Computed values

Y2Ni3RhGa4 in P-4m2, no. 115; r2SCAN meta-GGA; DOS at the Fermi level 0.59 per eV per atom